Computed values

With r2SCAN+U, we obtain for orthorhombic Mg6FeVO8 [Cmmm, orthorhombic] a B/G of 1.66, a longitudinal elastic wave velocity (vl) of 8.64 km/s, a shear-wave speed cs of 5.00 km/s, a mean sound speed of 5.55 km/s, a Debye temperature θD of 778 K and a theoretical minimum κL of 2.3 W m-1 K-1. Calculations on NiAuF [Cmc21] with DFT (r2SCAN) (remark: metallic, and in good metals electrons carry most of the heat) yield a B/G of 2.23, a longitudinal elastic wave velocity (vl) of 3.56 km/s, a shear-wave speed cs of 1.88 km/s, a mean sound speed of 2.11 km/s, a Debye temperature θD of 256 K and a theoretical minimum κL of 0.68 W m-1 K-1. Calculations on tetragonal CuZn2SnSe4 [I-42m, tetragonal] with r2SCAN+rVV10 (remark: metallic, and in good metals electrons carry most of the heat) yield a B/G of 5.38, a longitudinal elastic wave velocity (vl) of 3.72 km/s, a shear-wave speed cs of 1.44 km/s, a mean sound speed of 1.63 km/s, a Debye temperature θD of 168 K and a theoretical minimum κL of 0.44 W m-1 K-1. With DFT (r2SCAN), we obtain for tetragonal ScPt4In3 [I4/mmm, tetragonal] (remark: metallic, and in good metals electrons carry most of the heat) a B/G of 6.21, a longitudinal elastic wave velocity (vl) of 3.73 km/s, a shear-wave speed cs of 1.36 km/s, a mean sound speed of 1.54 km/s, a Debye temperature θD of 177 K and a theoretical minimum κL of 0.53 W m-1 K-1. Calculations on CuC2N8·H2O [C2/c] with DFT (r2SCAN) yield a B/G of 2.55, a longitudinal elastic wave velocity (vl) of 5.67 km/s, a shear-wave speed cs of 2.88 km/s, a mean sound speed of 3.23 km/s, a Debye temperature θD of 440 K and a theoretical minimum κL of 1.3 W m-1 K-1. With r2SCAN+rVV10, we obtain for cubic praseodymium monoarsenide [Fm-3m, cubic] (remark: metallic, and in good metals electrons carry most of the heat) a B/G of 1.50, a longitudinal elastic wave velocity (vl) of 4.71 km/s, a shear-wave speed cs of 2.80 km/s, a mean sound speed of 3.10 km/s, a Debye temperature θD of 304 K and a theoretical minimum κL of 0.62 W m-1 K-1. With DFT (r2SCAN), we obtain for monoclinic Ba8ZnGe2 [C2/m, monoclinic] (remark: metallic, and in good metals electrons carry most of the heat) a B/G of 1.58, a longitudinal elastic wave velocity (vl) of 2.48 km/s, a shear-wave speed cs of 1.46 km/s, a mean sound speed of 1.61 km/s, a Debye temperature θD of 137 K and a theoretical minimum κL of 0.24 W m-1 K-1. With DFT (r2SCAN), we obtain for NiRhAu2 [P4mm] (remark: metallic, and in good metals electrons carry most of the heat) a B/G of 3.82, a longitudinal elastic wave velocity (vl) of 3.96 km/s, a shear-wave speed cs of 1.75 km/s, a mean sound speed of 1.97 km/s, a Debye temperature θD of 238 K and a theoretical minimum κL of 0.68 W m-1 K-1. With DFT (r2SCAN), we obtain for cubic silver(III) fluoride [Im-3, cubic] a B/G of 1.26, a longitudinal elastic wave velocity (vl) of 2.98 km/s, a shear-wave speed cs of 1.85 km/s, a mean sound speed of 2.04 km/s, a Debye temperature θD of 242 K and a theoretical minimum κL of 0.59 W m-1 K-1. With DFT (r2SCAN), we obtain for α-cesium fluorosulfinate a B/G of 2.60, a longitudinal elastic wave velocity (vl) of 2.67 km/s, a shear-wave speed cs of 1.35 km/s, a mean sound speed of 1.51 km/s, a Debye temperature θD of 163 K and a theoretical minimum κL of 0.39 W m-1 K-1. Calculations on rhombohedral Cu2AuSn4 [R-3m, rhombohedral] with DFT (r2SCAN) (remark: metallic, and in good metals electrons carry most of the heat) yield a B/G of 2.91, a longitudinal elastic wave velocity (vl) of 3.66 km/s, a shear-wave speed cs of 1.78 km/s, a mean sound speed of 2.00 km/s, a Debye temperature θD of 215 K and a theoretical minimum κL of 0.52 W m-1 K-1. Calculations on rhombohedral Sc4Co2RhZn [R-3m, rhombohedral] with DFT (r2SCAN) (remark: metallic, and in good metals electrons carry most of the heat) yield a B/G of 1.74, a longitudinal elastic wave velocity (vl) of 5.57 km/s, a shear-wave speed cs of 3.18 km/s, a mean sound speed of 3.53 km/s, a Debye temperature θD of 412 K and a theoretical minimum κL of 1.0 W m-1 K-1.